Simulation summary

r2SCAN+rVV10 run on orthorhombic Ga2Se3 finished: electron effective mass = 0.17 mₑ
r2SCAN+rVV10 run on C6H16Cl2N2 [#14] finished: electron effective mass = 1.40 mₑ
r2SCAN+rVV10 run on Cs3Cu3P2 [#166] finished: electron effective mass = 0.52 mₑ
r2SCAN run on Sr5Ge2N6 [#15] finished: electron effective mass = 0.31 mₑ
r2SCAN run on KIF6 [R-3] finished: electron effective mass = 3.70 mₑ
r2SCAN run on BiCu2VO6 [#2] finished: electron effective mass = 5.20 mₑ
r2SCAN+U run on BaMnF5 [#19] finished: electron effective mass = 46.00 mₑ
r2SCAN+rVV10 run on CsCdAsS3 [#14] finished: electron effective mass = 2.00 mₑ